First-principles data

niobium(II) sulfide in P6̄m2, (101̄0) surface orientation, in-plane transport direction orthogonal to [1̄21̄0], no grain boundaries, purely diffuse surface scattering by r2SCAN + a Boltzmann size-effect model (remark: not checked against measurements; its bulk resistivity comes from a calculation that missed its lab check) -> resistivity at 295 K for a film thickness of 5 nm 17.6 micro-ohm cm, resistivity at 295 K for a film thickness of 10 nm 15.2 micro-ohm cm, resistivity at 295 K for a film thickness of 20 nm 14.0 micro-ohm cm
hcp elemental lead, single-crystalline, (101̄1) top surface, I ∥ [1̄21̄0], specularity parameter p = 0 at all surfaces by r2SCAN + a Boltzmann size-effect model (remark: the phonons aren't converged; the lattice has imaginary phonons at 295 K in one or more functionals) -> resistivity at 295 K for a film thickness of 5 nm 37.3 micro-ohm cm, resistivity at 295 K for a film thickness of 10 nm 32.2 micro-ohm cm, resistivity at 295 K for a film thickness of 20 nm 29.7 micro-ohm cm
MgAg₂Zn in Fm3̄m, grain-boundary-free, perfectly rough surfaces (p = 0), orientationally averaged by PBEsol + a Boltzmann size-effect model (remark: not checked against measurements; its bulk resistivity comes from a calculation that missed its lab check) -> resistivity at 295 K for a film thickness of 5 nm 12.5 micro-ohm cm, resistivity at 295 K for a film thickness of 10 nm 8.80 micro-ohm cm, resistivity at 295 K for a film thickness of 20 nm 6.76 micro-ohm cm, resistivity at 295 K for a film thickness of 50 nm 5.47 micro-ohm cm
LiAg₂Al in Fm3̄m, single-crystalline, (110) top surface, I ∥ [11̄0], specularity parameter p = 0 at all surfaces by r2SCAN + a Boltzmann size-effect model (remark: not checked against measurements; its bulk resistivity comes from a calculation that missed its lab check) -> resistivity at 295 K for a film thickness of 5 nm 11.0 micro-ohm cm, resistivity at 295 K for a film thickness of 10 nm 8.21 micro-ohm cm, resistivity at 295 K for a film thickness of 20 nm 6.52 micro-ohm cm
ZrCo₂Si₂ in I4/mmm, (001) surface orientation, in-plane transport direction orthogonal to [100], no grain boundaries, purely diffuse surface scattering by r2SCAN + a Boltzmann size-effect model (remark: not checked against measurements; its bulk resistivity comes from a calculation that missed its lab check) -> resistivity at 295 K for a film thickness of 5 nm 35.6 micro-ohm cm, resistivity at 295 K for a film thickness of 10 nm 27.4 micro-ohm cm, resistivity at 295 K for a film thickness of 20 nm 22.4 micro-ohm cm
Pd₂B in Pnnm, single-crystalline, (001) top surface, I ∥ [100], specularity parameter p = 0 at all surfaces by r2SCAN + a Boltzmann size-effect model (remark: not checked against measurements; its bulk resistivity comes from a calculation that missed its lab check) -> resistivity at 295 K for a film thickness of 5 nm 16.9 micro-ohm cm, resistivity at 295 K for a film thickness of 10 nm 13.3 micro-ohm cm, resistivity at 295 K for a film thickness of 20 nm 11.5 micro-ohm cm
γ2′-AuCd, (001) surface orientation, in-plane transport direction orthogonal to [010], no grain boundaries, purely diffuse surface scattering by r2SCAN + a Boltzmann size-effect model (remark: not checked against measurements; its bulk resistivity comes from a calculation that missed its lab check) -> resistivity at 295 K for a film thickness of 5 nm 14.7 micro-ohm cm, resistivity at 295 K for a film thickness of 10 nm 11.0 micro-ohm cm, resistivity at 295 K for a film thickness of 20 nm 8.87 micro-ohm cm
SrNi2Ge in P63/mmc, (11-20) top surface, current in that plane and perpendicular to [1-100], single crystal with fully diffuse surfaces by r2SCAN + a Boltzmann size-effect model (remark: not checked against measurements; its bulk resistivity comes from a calculation that missed its lab check) -> resistivity at 295 K for a film thickness of 5 nm 251 micro-ohm cm, resistivity at 295 K for a film thickness of 10 nm 172 micro-ohm cm, resistivity at 295 K for a film thickness of 20 nm 131 micro-ohm cm
ScCu2 in I4/mmm, (001) top surface, current in that plane and perpendicular to [100], single crystal with fully diffuse surfaces by r2SCAN + a Boltzmann size-effect model (remark: not checked against measurements; its bulk resistivity comes from a calculation that missed its lab check) -> resistivity at 295 K for a film thickness of 5 nm 20.0 micro-ohm cm, resistivity at 295 K for a film thickness of 10 nm 16.3 micro-ohm cm, resistivity at 295 K for a film thickness of 20 nm 14.1 micro-ohm cm
CrB-type niobium monoboride, single-crystalline, (110) top surface, I ∥ [001], specularity parameter p = 0 at all surfaces by r2SCAN + a Boltzmann size-effect model (remark: not checked against measurements; its bulk resistivity comes from a calculation that missed its lab check) -> resistivity at 295 K for a film thickness of 5 nm 20.1 micro-ohm cm, resistivity at 295 K for a film thickness of 10 nm 14.5 micro-ohm cm, resistivity at 295 K for a film thickness of 20 nm 11.3 micro-ohm cm
CaNi₂Si in P6₃/mmc, (101̄0) surface orientation, in-plane transport direction orthogonal to [1̄21̄0], no grain boundaries, purely diffuse surface scattering by r2SCAN + a Boltzmann size-effect model (remark: not checked against measurements; its bulk resistivity comes from a calculation that missed its lab check) -> resistivity at 295 K for a film thickness of 5 nm 92.3 micro-ohm cm, resistivity at 295 K for a film thickness of 10 nm 67.0 micro-ohm cm, resistivity at 295 K for a film thickness of 20 nm 53.1 micro-ohm cm
Al8Mo3 in C2/m, (100) top surface, current in that plane and perpendicular to [010], single crystal with fully diffuse surfaces by r2SCAN + a Boltzmann size-effect model (remark: not checked against measurements; its bulk resistivity comes from a calculation that missed its lab check; it has a gap in HSE06, so may be no metal) -> resistivity at 295 K for a film thickness of 5 nm 681 micro-ohm cm, resistivity at 295 K for a film thickness of 10 nm 465 micro-ohm cm, resistivity at 295 K for a film thickness of 20 nm 339 micro-ohm cm
γ-CuBe, (111) surface orientation, in-plane transport direction orthogonal to [101̄], no grain boundaries, purely diffuse surface scattering by r2SCAN + a Boltzmann size-effect model (remark: not checked against measurements; its bulk resistivity comes from a calculation that missed its lab check) -> resistivity at 295 K for a film thickness of 5 nm 10.9 micro-ohm cm, resistivity at 295 K for a film thickness of 10 nm 7.44 micro-ohm cm, resistivity at 295 K for a film thickness of 20 nm 5.57 micro-ohm cm
Mg₂Cu in Fddd, (010)-oriented top face, current direction [100], single-crystalline, specularity p = 0, setting with a < b < c by r2SCAN + a Boltzmann size-effect model (remark: not checked against measurements; its bulk resistivity comes from a calculation that missed its lab check) -> resistivity at 295 K for a film thickness of 5 nm 13.0 micro-ohm cm, resistivity at 295 K for a film thickness of 10 nm 9.49 micro-ohm cm, resistivity at 295 K for a film thickness of 20 nm 7.47 micro-ohm cm
Sc₃MgRu₂ in P4/mmm, single-crystalline, (100) top surface, I ∥ [010], specularity parameter p = 0 at all surfaces by r2SCAN + a Boltzmann size-effect model (remark: not checked against measurements; its bulk resistivity comes from a calculation that missed its lab check) -> resistivity at 295 K for a film thickness of 5 nm 20.6 micro-ohm cm, resistivity at 295 K for a film thickness of 10 nm 16.9 micro-ohm cm, resistivity at 295 K for a film thickness of 20 nm 14.8 micro-ohm cm
CaNi₂Ge₂ in I4/mmm, single-crystalline, (110) top surface, I ∥ [11̄0], specularity parameter p = 0 at all surfaces by r2SCAN + a Boltzmann size-effect model (remark: not checked against measurements; its bulk resistivity comes from a calculation that missed its lab check) -> resistivity at 295 K for a film thickness of 5 nm 27.5 micro-ohm cm, resistivity at 295 K for a film thickness of 10 nm 23.4 micro-ohm cm, resistivity at 295 K for a film thickness of 20 nm 21.3 micro-ohm cm
ScNi in Pm3̄m, single-crystalline, (110) top surface, I ∥ [001], specularity parameter p = 0 at all surfaces by r2SCAN + a Boltzmann size-effect model (remark: not checked against measurements; its bulk resistivity comes from a calculation that missed its lab check) -> resistivity at 295 K for a film thickness of 5 nm 12.8 micro-ohm cm, resistivity at 295 K for a film thickness of 10 nm 10.6 micro-ohm cm, resistivity at 295 K for a film thickness of 20 nm 9.42 micro-ohm cm
Al₆Re in Cmcm, grain-boundary-free, perfectly rough surfaces (p = 0), orientationally averaged by RPBE + a Boltzmann size-effect model (remark: not checked against measurements; its bulk resistivity comes from a calculation that missed its lab check) -> resistivity at 295 K for a film thickness of 5 nm 99.7 micro-ohm cm, resistivity at 295 K for a film thickness of 10 nm 80.8 micro-ohm cm, resistivity at 295 K for a film thickness of 20 nm 71.0 micro-ohm cm, resistivity at 295 K for a film thickness of 50 nm 65.5 micro-ohm cm
half-Heusler MgAuSn in F4̄3m, single-crystalline, (111) top surface, I ∥ [101̄], specularity parameter p = 0 at all surfaces by r2SCAN + a Boltzmann size-effect model (remark: not checked against measurements; its bulk resistivity comes from a calculation that missed its lab check) -> resistivity at 295 K for a film thickness of 5 nm 20.1 micro-ohm cm, resistivity at 295 K for a film thickness of 10 nm 13.8 micro-ohm cm, resistivity at 295 K for a film thickness of 20 nm 10.4 micro-ohm cm
L21 Ni₂ZrAl, single-crystalline, (111) top surface, I ∥ [101̄], specularity parameter p = 0 at all surfaces by RPBE + a Boltzmann size-effect model (remark: not checked against measurements; its bulk resistivity comes from a calculation that missed its lab check; the lattice has imaginary phonons at 295 K in one or more functionals) -> resistivity at 295 K for a film thickness of 5 nm 73.0 micro-ohm cm, resistivity at 295 K for a film thickness of 10 nm 65.6 micro-ohm cm, resistivity at 295 K for a film thickness of 20 nm 62.3 micro-ohm cm
LiPd in P6̄m2, single-crystalline, (112̄0) top surface, I ∥ [0001], specularity parameter p = 0 at all surfaces by r2SCAN + a Boltzmann size-effect model (remark: not checked against measurements; its bulk resistivity comes from a calculation that missed its lab check) -> resistivity at 295 K for a film thickness of 5 nm 43.3 micro-ohm cm, resistivity at 295 K for a film thickness of 10 nm 27.3 micro-ohm cm, resistivity at 295 K for a film thickness of 20 nm 18.4 micro-ohm cm
Ca2Pd3Ge in R-3m, (11-20) top surface, current in that plane and perpendicular to [1-10-1], single crystal with fully diffuse surfaces by r2SCAN + a Boltzmann size-effect model (remark: not checked against measurements; its bulk resistivity comes from a calculation that missed its lab check) -> resistivity at 295 K for a film thickness of 5 nm 38.5 micro-ohm cm, resistivity at 295 K for a film thickness of 10 nm 26.4 micro-ohm cm, resistivity at 295 K for a film thickness of 20 nm 20.0 micro-ohm cm
ZrNi₂Al₅ in I4/mmm, single-crystalline, (111) top surface, I ∥ [11̄0], specularity parameter p = 0 at all surfaces by r2SCAN + a Boltzmann size-effect model (remark: not checked against measurements; its bulk resistivity comes from a calculation that missed its lab check) -> resistivity at 295 K for a film thickness of 5 nm 26.2 micro-ohm cm, resistivity at 295 K for a film thickness of 10 nm 18.8 micro-ohm cm, resistivity at 295 K for a film thickness of 20 nm 14.8 micro-ohm cm
SrAg₂Ge₂ in I4/mmm, (100) surface orientation, in-plane transport direction orthogonal to [010], no grain boundaries, purely diffuse surface scattering by r2SCAN + a Boltzmann size-effect model (remark: not checked against measurements; its bulk resistivity comes from a calculation that missed its lab check) -> resistivity at 295 K for a film thickness of 5 nm 19.1 micro-ohm cm, resistivity at 295 K for a film thickness of 10 nm 14.5 micro-ohm cm, resistivity at 295 K for a film thickness of 20 nm 11.9 micro-ohm cm